First-principles data

According to r2SCAN+rVV10, monoclinic ZrLi2GeTe4 in P2/m, no. 10 has a λ at the reflectance dip of 520 nm and a dip reflectivity R_dip of 31 %.

At the r2SCAN+rVV10 level, trigonal PbAg2Rb3Cl9 in P-3m1, no. 164 shows a λ at the reflectance dip of 520 nm and a dip reflectivity R_dip of 2 %.

According to r²SCAN, orthorhombic Ga3AgCa4 in Pmm2, no. 25 has a λ at the reflectance dip of 480 nm and a dip reflectivity R_dip of 52 %.

According to r²SCAN, hexagonal Bi2GaZr6 in P-62m, no. 189 has a λ at the reflectance dip of 500 nm and a dip reflectivity R_dip of 39 %.

According to r²SCAN, SrRhN in P42/mmc has a λ at the reflectance dip of 520 nm and a dip reflectivity R_dip of 33 %.

According to r²SCAN, tetragonal Sn2Mg4Sr in P42/mnm, no. 136 has a λ at the reflectance dip of 630 nm and a dip reflectivity R_dip of 55 %.

According to r²SCAN, tetragonal Sn4CuRh3La2 in P-4m2, no. 115 has a λ at the reflectance dip of 390 nm and a dip reflectivity R_dip of 34 %.

At the r²SCAN level, tetragonal Zn4Ca3Ba in P4/mmm, no. 123 shows a λ at the reflectance dip of 660 nm and a dip reflectivity R_dip of 57 %.

At the r²SCAN level, tetragonal AuAgO2 in I4122, no. 98 shows a λ at the reflectance dip of 570 nm and a dip reflectivity R_dip of 17 %.

According to r²SCAN, TiNbAlC in P-6m2 has a λ at the reflectance dip of 540 nm and a dip reflectivity R_dip of 42 %.

At the r²SCAN level, tetragonal Ra3Tl2O6 in I4/mmm, no. 139 shows a λ at the reflectance dip of 440 nm and a dip reflectivity R_dip of 15 %.

At the r²SCAN level, tetragonal In2ScSr in P4/mmm, no. 123 shows a λ at the reflectance dip of 460 nm and a dip reflectivity R_dip of 51 %.